[r²SCAN] Zn2SnSiN4 (I-4), -2% biaxial strain in the (001) plane: calculated bandgap energy = 1.95 eV